Computed values

Compound, Space group, System, Functional, ΔE_sub [eV]
LaRh2PtB, P2/m, "Y substituting for La, 1 in 6", PET-OMat-S (machine-learned potential), -0.46